Compound  Space group  Theory  Remark  Formation energy [eV/atom]
MnPd$_{2}$PtNi$_{4}$  P4/mmm  HSE06 hybrid DFT  doubtful: it includes the strain energy of another functional's geometry  -0.3